zinc-blende Ge0.5Si0.5, niobium at the germanium position, ordered supercell, defect charge +1, Nb displaced from the lattice site after relaxation, excluding scattering by free carriers
functional: r2SCAN + T-matrix and Boltzmann transport
remark: this method missed its lab check on dopants that give free carriers; the real, disordered material conducts heat much less well
lattice thermal conductivity κL (300 K, 1e17 defects/cm³): 127 W m-1 K-1
lattice thermal conductivity (LTC) with 1 × 10^18 defects/cm^3 at T = 300 K: 123 W m-1 K-1
lattice thermal conductivity (LTC) with 1 × 10^19 defects/cm^3 at T = 300 K: 97.4 W m-1 K-1
lattice thermal conductivity κL (300 K, 1e20 defects/cm³): 44.8 W m-1 K-1
300 K lattice thermal conductivity at a defect density of 1E21 cm-3: 15.1 W m-1 K-1

low quartz (silicon(IV) oxide), germanium at the silicon position complexed with carbon at the silicon position, charge 0, atom: Ge with 4 O at 1.74 to 1.77 Å, part of the defect
functional: HSE06 ΔSCF on r2SCAN geometries
remark: such values missed their lab check
Ge 2p core-level shift with respect to Ge_Si in the 0 charge state: 0.17 eV

gas-phase reaction AlMe2(OSiMe3) → AlMe2 + OSiMe3
functional: a collision-limit estimate on PBE0-D3(BJ)
remark: not checked against measurements
upper-bound log10 k(p→∞) at 200 °C, with k in s⁻¹: -41.0
upper-bound log10 k(p→∞) at 300 °C, with k in s⁻¹: -30.5
upper-bound log10 k(p→∞) at 400 °C, with k in s⁻¹: -23.1

Cl–H bond cleavage in adsorbed HCl, leaving Cl* and H*, on Mo3Si(110) with Si termination
functional: RPBE//rev-vdW-DF2
remark: the saddle is mainly another motion than the bond's breaking; the reactant is unbound in this method, so this means little
transition-state energy relative to the adsorbed reactant: 0.01 eV

NH2/OH/NH-terminated amorphous Si2N2O (1.7, 3.4 and 3.4 groups/nm², respectively), reaction O-H* + Ge2H6 → O-GeH2(GeH3)* + H2, 1.18 nm² surface unit cell, gas-phase pressure of 10 Pa
functional: transition-state theory on rev-vdW-DF2//r2SCAN+rVV10
remark: this method missed its lab check on sticking probabilities; its edge-sharing tetrahedra may be unusually reactive; one patch of a glass that a learned potential made; the slab has a lower form; with estimated vibrations
log10 of the net rate per site in s⁻¹ at 150 °C, ignoring competing reactions: -15.5
log10 of the net rate per site in s⁻¹ at 250 °C, ignoring competing reactions: -12.7
log10 of the net rate per site in s⁻¹ at 350 °C, ignoring competing reactions: -10.7
log10 of the net rate per site in s⁻¹ at 450 °C, ignoring competing reactions: -9.3

dissociation of gaseous SbBr2(NH2) into SbBr2 and NH2
functional: r2SCAN-D4//ωB97X-D3(BJ)
remark: not checked against measurements
D_0: 2.62 eV

bare germanium (001) wafer surface, 2×1 reconstructed, reaction C (second layer) + Ge (top layer) → C (top layer) + Ge (second layer) (direct exchange between the top two layers; the two bonded atoms swap places directly, with no adatom or vacancy to help), 2.56 nm² surface cell
functional: transition-state theory on r2SCAN+rVV10
remark: not checked against measurements
lg(k/s⁻¹) at 300 °C: -3.4
lg(k/s⁻¹) at 400 °C: -0.9
lg(k/s⁻¹) at 500 °C: 0.9

Pca21-phase HfO2 doped with 12.5% Y and 6.25% Si (cation-site basis) and containing 3.12% compensating O vacancies (O-site basis), unstressed, one Hf26Y4Si2O62 SQS, uniform polarization inversion, polar → tetragonal → reversed polar
functional: r2SCAN+rVV10
remark: not checked against measurements; the polar phase is strongly distorted; the tetragonal structure is distorted; the reversed state isn't stable
energy barrier to the tetragonal phase: 10.4 meV per formula unit

octafluorocyclobutane adsorbed on bare β-Ga2O3(010), coverage 0.73 per nm², intact
functional: r2SCAN+rVV10
remark: the surface is metastable, as it has a lower form
shortest bond from adsorbate F to surface Ga: 2.31 Å
largest change in C-F bond length on adsorption: -0.018 Å

Al(CH3)3* on Rh(111)
functional: rev-vdW-DF2
remark: this method missed its lab check
adsorption energy (negative values indicate binding): -2.23 eV
formation energy relative to Al(s), CH4(g) and H2(g): -0.22 eV

4H-SiC in P63mc, Ti on Si's site, in its lowest form at each charge
functional: DD-r2SCAN
remark: not checked against measurements
defect relaxation volume in charge state -1 at EF = E_VBM: 7.6 Å^3
relaxation volume in charge state -1 with the Fermi level at the conduction band minimum: 7.1 Å^3
gradient of formation energy against tensile biaxial strain, (001) plane, charge -1, p-type limit (EF at VBM): -216 meV/%
strain derivative of the defect formation energy for uniaxial stress along [100] (tensile strain positive), charge state -1, EF at the VBM, minimum over defect orientations: -95 meV/%
max. dE_f/dε over orientations (uniaxial stress ∥ [100], tensile ε > 0, q = -1, EF = E_VBM): -68 meV/%

intermetallic IrAl in Pm-3m, #221, random distribution of interstitial oxygen, c = 2.8/100 per lattice site, no phonons, direction-averaged
functional: r2SCAN + Kubo-Greenwood on PBEsol geometries
remark: not checked against measurements; over 15% unsure, as the sampled cells differ; spin-orbit coupling, which is left out, would probably raise it
residual (zero-temperature) resistivity: 99.0 μΩ cm
concentration-normalised residual resistivity of the defects: 35 μΩ cm per % of sites

monoclinic zirconium(IV) oxide in P2_1/c, #14, oxygen monovacancy, charge +1, spin 1/2, on the O site with 3 Zr at a mean 2.09 Å, about C1 symmetry, nucleus: O with 3 Zr at 2.04 to 2.19 Å, 3.78 Å from the atom with the most spin
functional: HSE06
oxygen-17 hyperfine interaction tensor eigenvalue closest to zero: -3.97 MHz
¹⁷O A-tensor eigenvalue of intermediate magnitude: -4.36 MHz
largest-magnitude principal value of the ¹⁷O hyperfine tensor: -8.22 MHz
core-polarization contribution to the ¹⁷O isotropic hyperfine coupling constant: 0.62 MHz

isolated Sc⁰–Sr⁰ atom pair, lowest-energy state found, separate α and β spatial orbitals
functional: scalar-relativistic r2SCAN
net unpaired electron count at an internuclear distance of 0.25 Å: 3
net unpaired electron count at an internuclear distance of 0.3 Å: 3
net unpaired electron count at an internuclear distance of 0.4 Å: 1
net unpaired electron count at an internuclear distance of 0.45 Å: 1
net unpaired electron count at an internuclear distance of 0.5 Å: 1
net unpaired electron count at an internuclear distance of 0.6 Å: 3

amorphous InGaO_x (In/Ga = 1/5), O atom (bonded to 1 In and 3 Ga; 2.99 Å from the defect) at an O vacancy holding one H (charge +1; as H on metal; the missing O was bonded to 3 Ga; nearest metals Ga at 1.8 Å, Ga at 1.8 Å, Ga at 2.2 Å, Ga at 3.5 Å and Ga at 3.9 Å)
functional: HSE06 on r2SCAN geometries
remark: such values missed their lab check; a learned potential made the glass
¹⁷O NMR quadrupolar coupling parameter C_Q: -3.10 MHz

NH adsorbed on bare TiN(100), coverage 0.86 per nm², intact
functional: vdW-DF2
remark: a bond of the surface opens
shortest bond from adsorbate N to surface Ti: 1.73 Å

Ru(0001)-(2×2)-O (0.25 ML, hcp sites), reaction Ru(EtCp)2 → Ru(EtCp)* + EtCp* (Ru(EtCp)2 = bis(ethylcyclopentadienyl)ruthenium), 1.01 nm² supercell
functional: optB88-vdW//r2SCAN+rVV10
remark: r2SCAN+rVV10 missed its lab check on barriers; a structure isn't fully relaxed; crowded by its periodic images; the saddle may be that of another motion
barrier height measured from the adsorbed state: 1.81 eV

amorphous InGaZnO4 of low density (5.53 g/cm³), In atom (bonded to 5 O; 3.69 Å from the defect) at interstitial H (charge +1; as a hydroxyl; nearest metals In at 2.6 Å, In at 2.6 Å, Zn at 2.8 Å, Ga at 3.0 Å and Ga at 3.0 Å)
functional: r²SCAN
remark: not checked against measurements; a learned potential made the glass; without the cell's charged background, about 0.2 eV higher per unit of positive charge; with the core hole its sign may differ
initial-state In 1s core-level binding energy shift relative to the In average in the defect-free film: 0.56 eV
initial-state In 1s core-level binding energy shift relative to the same atom in the defect-free structure: 0.03 eV

aqueous Si(OH)F2-OSiH3 + HCl reaction (Si–O cleavage, SiO2 cluster model), 3 additional explicit water molecules, 1 M preassociated etchant, associative pathway
functional: ωB97M-V/C-PCM//B3LYP-D4
remark: this method missed its lab check
free energy of the pre-reaction complex with respect to the isolated reactants at 25 °C: 23.5 kJ mol⁻¹
Gibbs energy of activation Δ‡G for TS1 measured from the isolated reactants (formation of the Si-Cl bond, 25 °C): 54.0 kJ mol⁻¹
free energy of the adduct intermediate relative to the isolated reactants at 25 °C: 54.9 kJ mol⁻¹
relative Gibbs energy of TS2 (Si-O cleavage and H transfer, 25 °C, separated reactants = 0): 83.5 kJ mol⁻¹
Gibbs free energy of the product complex relative to the separated reactants at 25 °C: 60.6 kJ mol⁻¹

SiCl2N(CH3)2 adsorbed on the Si-terminated TaSi2(10-12) surface
functional: optB88-vdW//rev-vdW-DF2
remark: the same calculation in rev-vdW-DF2 missed its lab check
E_form relative to CH4, NH3, SiH4, HCl and H2 gases: -1.98 eV

Si3N4 on GaN(1-100), model's 47 Si atoms bonded to four N in the amorphous Si3N4 in a stack
functional: PBEsol on HSE06 geometries
remark: atoms' shifts narrowly missed their lab check; one small model of the interface; the frozen core made Si's shifts 12% too large in test molecules
mean initial-state Si 2p core-level shift (CLS), referenced to the average BE inside the a-Si3N4: -0.13 eV
minimum Si 2p binding energy shift without final-state screening, measured from the average line inside the amorphous Si3N4: -1.04 eV
highest initial-state contribution to the silicon 2p binding-energy shift relative to the mean line inside the a-Si3N4: 0.59 eV

bare tetragonal W2N(001), of the β-Mo2N type, aniline adsorbed, 1.46 nm² supercell
functional: r2SCAN+rVV10
remark: the slab has a lower form
supercell dipole moment change due to adsorption, positive when the positive end points to the vacuum: 0.24 e Å
Φ(with adsorbate) − Φ(without adsorbate): -0.32 eV
zero-point correction to the adsorption energy, ΔE_ZPE: -0.06 eV
harmonic ΔS of adsorption at 250 °C and 1 bar: -210 J/(mol K)

Si(100)-(2×1), with one Cl on each dimer atom, one impact of a neutral 15 eV Ar atom, incident along the normal, aimed at a point 0.1 Å from the highest Si atom, on a line that passes 0.75 Å from Cl 1.9 Å above the top and 0.10 Å from Si at the top, slab at 0 K
functional: PBEsol on r2SCAN geometries
remark: not checked against measurements; one trajectory, not a mean
energy of the relaxed post-impact slab and all outgoing species at rest, relative to the initial slab plus the isolated projectile: 3.90 eV

gas-phase reaction InMe2(NHMe) → InHMe2 + HN=CH2
functional: CCSD(T)//PBE0-D3(BJ)
remark: not checked against measurements
Δ‡H at 298 K (one step): 141.8 kJ mol⁻¹

thermal ALD of RuSi using RuH2(PF3)4 followed by Si2H6 on Ru/Si-terminated CsCl-type RuSi(110), doses: 10 Pa for 2 s then 100 Pa for 10 s, with 5 s purges
functional: a mean-field microkinetic model on optB88-vdW//rev-vdW-DF2 (worse than guessing on published processes)
remark: this model missed its lab check; growth from the precursor alone may be false; no growth of RuSi, with solid SiP favoured; that may be false, as this functional puts deposition too far uphill
net Ru gain per ALD cycle at a substrate temperature of 100 °C: 0.0086 atoms/nm²
net Si gain per ALD cycle at a substrate temperature of 100 °C: 0.013 atoms/nm²

amorphous oxide with a metal composition of In:Ga:Zn = 2:1:3, O atom (bonded to 2 In and 2 Zn at 2.04 to 2.15 Å), quenched structure 2, no defects
functional: r²SCAN
remark: such values missed their lab check; a learned potential made the glass
¹⁷O NMR quadrupolar coupling parameter C_Q: -2.79 MHz
electric field gradient asymmetry parameter: 0.33

amorphous InGaO_x (In/Ga = 1/2), O atom (neighbours Ga at 1.83 Å (which has 5 O), Ga at 1.86 Å (4 O), In at 2.37 Å (3 O); 3.74 Å from the defect) at an O vacancy holding one H (charge -1; as H on metal; the missing O was bonded to 1 In and 3 Ga; nearest metals In at 2.0 Å, Ga at 2.1 Å, Ga at 2.2 Å, Ga at 2.4 Å and Ga at 3.2 Å)
functional: r2SCAN ΔSCF
remark: not checked against measurements; a learned potential made the glass; metals trap two of the electrons, and in HSE06 such forms are almost never as stable as charge +1; without the cell's charged background, about 0.2 eV higher per unit of positive charge
O 1s XPS binding energy shift vs. the mean over O atoms in the defect-free film: -0.33 eV

gas-phase dissociation BMeBr2 → BMeBr + Br
functional: CCSD(T)//ωB97X-D3(BJ)
remark: not checked against measurements
D_0: 4.35 eV

aqueous conversion of [Ce(OH)(H2O)7]³⁺ (dodecahedral, singlet) to [Ce(OH)(H2O)8]³⁺ (tricapped trigonal prismatic, singlet), balanced with H2O(l)
functional: r2SCAN-D4/SMD//B3LYP-D4 with no outer waters
remark: not checked against measurements
ΔG°(25 °C): 10.2 kJ mol⁻¹

BCl3 on the GaN(0001) surface with 3/4 ML OH and 1/4 ML H2O on the top Ga atoms, molecular adsorption, coverage 0.95 nm⁻²
functional: r2SCAN+rVV10
remark: the slab has an unscreened polarization field; the surface is metastable, as it has a lower form; at best metastable, as a reacted form is lower in r2SCAN+rVV10; a bond of the surface opens
Bader net charge on the adsorbed molecule or its fragments: 0.07 e
adsorption-induced vacuum level shift: 0.97 eV

exchange reaction BCl3(g) + SiH(CH3)3(g) → BHCl2(g) + SiCl(CH3)3(g)
functional: transition-state theory with Eckart tunneling on PBE0-D3(BJ)//ωB97X-D3(BJ)
remark: not checked against measurements
log10 rate constant (cm3 molecule-1 s-1, 100 °C, high-P limit): -21.3
log10 rate constant (cm3 molecule-1 s-1, 200 °C, high-P limit): -19.8
log10 rate constant (cm3 molecule-1 s-1, 300 °C, high-P limit): -18.8
log10 rate constant (cm3 molecule-1 s-1, 400 °C, high-P limit): -18.1

single F-for-O substitution in an amorphous oxide with cation composition In:Ga:Zn = 5:1:3, O site with d(O–Zn) = 2.10 Å and d(O–In) = 2.10, 2.12, 2.33 Å in the defect-free cell
functional: HSE06 (relaxed in HSE06)
remark: a learned potential made the glass; not checked against measurements; one site in one model
ΔE_rxn of O vacancy filling (½F2 reference, charge 0 → +1, EF = EC, negative when favored): -4.29 eV
ΔE_rxn of O vacancy filling (½F2 reference, charge +2 → +1, EF = EC, negative when favored): -3.87 eV